First-principles data

DFT-r2SCAN predicts that In on Cd's site next to a vacancy of Cd in zinc-blende CdTe in F-43m (charge -1, atom: Te with 3 Cd at 2.78 to 2.79 Å, 2.6 Å from the defect) has a ground-state Bader charge of Te of -0.53 e and a Bader charge difference Δq of Te (defective minus pristine crystal) of 0.07 e.